Within phonons alone in PBEsol, at 300 K, tetragonal Sn3ZnBa (I4mm, #107) is found to have an electron λ_mfp(300 K) of 8.2 nm.

Within phonons alone in PBEsol, at 300 K, hexagonal ThCeSi4 (P6/mmm, #191) is found to have an electron λ_mfp(300 K) of 8.4 nm.